Compound	Case	Functional	Remark	Energy change on adsorption of the intact molecule (negative if bound) [eV]
amorphous SiO2 with 4.1 OH per nm²	tricarbonyl(trimethylenemethane)ruthenium adsorbed on a full inhibitor layer of butyltrihydroxysilane (bound by Si(nBu)(OH)3 + H* → SiC4H11O2* + H2O; 2.8 per nm²), 1.45 nm² cell	rev-vdW-DF2//r²SCAN+rVV10	not checked against measurements; one patch of a glass that a learned potential made; the slab has a lower form	-0.59
clean (100) surface of TiN	Mo(C6H6)2 adsorbed on a full inhibitor layer of acetylacetone (enol) (bound by Hacac → C5H7O2* + ½ H2; 3.4 per nm²), cell footprint 1.78 nm²	rev-vdW-DF2//r²SCAN+rVV10	not checked against measurements; a structure isn't fully relaxed; its electronic state is in doubt	-0.52
clean W(110) surface	HfCl4 adsorbed on a full inhibitor layer of trimethoxy(propyl)silane (bound by Si(nPr)(OMe)3 → SiC5H13O2* + CH2O* + ½ H2; 2.0 per nm²), cell footprint 1.48 nm²	rev-vdW-DF2//r²SCAN+rVV10	not checked against measurements	-1.68
bare Ru(0001)	thiophene adsorbed, 1.01 nm² cell	rev-vdW-DF2//r²SCAN+rVV10	this method missed its lab check on desorption	-2.62
amorphous Si3N4 with surface densities of 4.3 NH2 and 4.3 NH per nm²	bis(cyclopentadienyl)dimethylhafnium adsorbed, cell footprint 1.16 nm²	rev-vdW-DF2//r²SCAN+rVV10	not checked against measurements; one patch of a glass that a learned potential made; the slab has a lower form	-0.73
clean Cu(111) surface	bis(ethylcyclopentadienyl)ruthenium adsorbed on a full inhibitor layer of methanethiol (bound by MeSH → CH3S* + ½ H2; 6.1 per nm²), less one molecule per cell,, cell footprint 1.48 nm²	optB88-vdW//r²SCAN+rVV10	not checked against measurements; the inhibitors move aside, over an unknown barrier	-0.99
non-crystalline Al2O3 with 7.2 surface OH groups per square nanometer	MoCl5 adsorbed on a full inhibitor layer of ethanethiol (bound by EtSH + OH* → C2H5S* + H2O; 4.5 per nm²), cell footprint 1.11 nm²	r²SCAN+rVV10	not checked against measurements; one patch of a glass that a learned potential made; the slab has a lower form	-1.19
non-crystalline HfO2 with 6.7 surface OH groups per square nanometer	tetrakis(dimethylamido)hafnium adsorbed on a full inhibitor layer of acetylacetone (enol) (bound by Hacac + OH* → C5H7O2* + H2O; 3.3 per nm²), cell footprint 1.19 nm²	optB88-vdW//r²SCAN+rVV10	not checked against measurements; one patch of a glass that a learned potential made	-1.00
amorphous WO3 with 4.1 OH per nm² (a model of tungsten's native oxide)	H2 adsorbed on a full inhibitor layer of (dimethylamino)trimethylsilane (bound by SiMe3(NMe2) + H* → SiC3H9* + C2H7N; 2.7 per nm²), 1.46 nm² cell	optB88-vdW//r²SCAN+rVV10	r2SCAN+rVV10 missed its lab check on layers' densities and losses; one patch of a glass that a learned potential made	-0.11